DFT results

According to HSE06 on r2SCAN+rVV10 geometries, a free-standing (001) film of 6 cation layers cut from monoclinic (P21/c) HfO2 (bare) (remark: not checked against measurements) has a surface energy per unit area (mean of both faces) of 1.6 J m⁻², a relative energy with the bulk monoclinic (P21/c) phase set to zero of 442.1 meV per cation and an abs(E_vac(top face) − E_vac(bottom face)) of 0.00 eV.